Calculated properties

Compound; Symmetry; Case; experiment; Theory; Remark; Result
Y3FeNi2; P4/mmm; -; -; PBEsol; -; "elastic constant C33 162.0 GPa; elastic constant C44 34.51 GPa; Poisson's ratio νH in the Hill approximation 0.311; speed of sound (longitudinal, polycrystalline) 4.749 km s⁻¹; transverse sound velocity vt of the polycrystalline aggregate 2.487 km s⁻¹; elastic-constant Debye temperature TD 315.0 K"
Al4Sb3Se; Pmm2; with the lattice vectors of Sc4Sb3Se; -; r2SCAN; without LO-TO splitting; highest optical phonon frequency at Γ 249 cm⁻¹
Hg4S2SeTe; Cm; -; -; LDA; doubtful: it includes the strain energy of another functional's geometry; enthalpy of formation -0.12 eV/atom
LiSbAs2; I-42d; -; -; HISS; -; volume per atom 26.0 Å³/atom
V4WRu; Cmmm; -; -; BEEF-vdW; -; theoretical band gap Eg 0.00 eV
ZnCd3As4O14; C2; -; -; PBEsol; -; me* 0.28 m_e
Rb2AuH5; I4mm; -; -; HISS+SOC; -; theoretical band gap Eg 2.91 eV
Cs2NaInBr5Cl; I4mm; -; -; PBEsol; -; me* 0.32 m_e
TaW3; Immm; +2% isotropic strain within the (001) plane; -; EAM (force field); -; "strain energy per atom 18.53 meV atom⁻¹; average of the two in-plane principal stresses (tension taken as positive) 8.733 GPa"
ScAlN2; R3m; +2% isotropic strain within the (0001) plane; -; BEEF-vdW; -; minimum optical phonon frequency ω_min at the Γ point (imaginary modes negative) 180.2 cm⁻¹
Y3HfO; Pm-3m; -; -; HSE06; -; density of states N(E) averaged over approximately EF ± 0.2 eV 1.046 states/eV per atom
InSbO3; Pna2_1; -; -; PBEsol+D3(BJ); -; hole effective mass (harmonic mean over directions) 1.467 m_e
ZrO2; Pca2_1; -; -; rigid-ion Morse (force field); -; total energy with respect to the P21/c structure -5.28 meV atom⁻¹
LaY3Ag2; P4/mmm; -; -; PBEsol; -; minimum optical phonon frequency ω_min at the Γ point (imaginary modes negative) 59.14 cm⁻¹
AlBN2; Pm; ε_[100] = +1%, uniaxial; -; LDA; -; volume per atom 9.1 Å³/atom
PdAg3; Pm-3m; -; -; HSE06; -; theoretical band gap Eg 0.00 eV
La4Cu3Ge; Pmm2; +1.6% isotropic strain within the (001) plane; -; PBEsol; -; volume per atom 24.2 Å³/atom
SnGe3; R-3m; ε_[11-20] = +2%, uniaxial; -; r2SCAN; -; "density of states N(E) averaged over approximately EF ± 0.2 eV 0.037 states/eV per atom; strain energy per atom 3.240 meV atom⁻¹; uniaxial stress (tension positive) 1.986 GPa"
AgInSnTe3Se; P1; -; -; PBEsol+D3(BJ); -; hole effective mass (harmonic mean over directions) 0.198 m_e
ZrHfGe2Sb2; P4mm; -; -; r2SCAN; -; volume per atom 20.9 Å³/atom
IrNiSi2; Pmm2; -; -; BLYP; -; "density of states N(E) averaged over approximately EF ± 0.2 eV 0.316 states/eV per atom; average electron speed at the Fermi level 5.161 10⁵ m/s"
Pb3SiO8; Cmmm; -; -; PBEsol; -; "Hill shear modulus 42.45 GPa; VRH-averaged elastic modulus E 116.8 GPa; Poisson's ratio νH in the Hill approximation 0.375; speed of sound (longitudinal, polycrystalline) 4.944 km s⁻¹; transverse sound velocity vt of the polycrystalline aggregate 2.209 km s⁻¹; elastic-constant Debye temperature TD 320.8 K"
HgMoF6; R-3m; -; -; PBEsol; doubtful: two programs disagree under PBEsol; volume per atom 21.9 Å³/atom
InGaZnO4; R3m; ε_[11-20] = -1.5%, uniaxial; -; PBEsol; -; minimum optical phonon frequency ω_min at the Γ point (imaginary modes negative) 85.28 cm⁻¹
Mg2TiO4; C2/m; with the lattice vectors of Mg2ZrO4; unstrained Mg2TiO4 (cubic, Fd-3m): refractive index = 1.959 (at 589 nm); G0W0+BSE; -; "ground-state direct-exciton binding energy 1.470 eV; energy of the first bright exciton 3.404 eV; BSE refractive index at 589 nm 2.044"
Cu3PdNi4; R-3m; -; -; EAM (force field); -; "elastic constant C44 53.66 GPa; frequency of the highest optical mode at Γ in the computed cell 299.0 cm⁻¹; mixing energy relative to PdNi and CuNi in the R-3m structure 3.439 meV atom⁻¹; Poisson's ratio νH in the Hill approximation 0.302; speed of sound (longitudinal, polycrystalline) 4.842 km s⁻¹; transverse sound velocity vt of the polycrystalline aggregate 2.579 km s⁻¹"
MgZn3S2Se2; R3m; -0.5% uniaxial strain along [0001]; -; GW (G₀W₀@r²SCAN); -; theoretical direct band gap 2.954 eV
KLuSe2; P-3m1; -; -; PBEsol; -; "minimum optical phonon frequency ω_min at the Γ point (imaginary modes negative) 79.84 cm⁻¹; one-third of the trace of the high-frequency dielectric tensor 5.738; polarization-averaged long-wavelength refractive index 2.395; signed birefringence (nε − nω) -0.365"
InGa4P2As3; R3m; -; -; r2SCAN; without LO-TO splitting; highest optical phonon frequency at Γ 374 cm⁻¹
CdHgZn3Se5; Imm2; -; -; LDA; -; volume per atom 24.1 Å³/atom
CaSbN; P2_1/m; -; -; r2SCAN; -; volume per atom 20.7 Å³/atom
Sr2SnS4; Ama2; -; -; WC; doubtful: it includes the strain energy of another functional's geometry; enthalpy of formation -1.45 eV/atom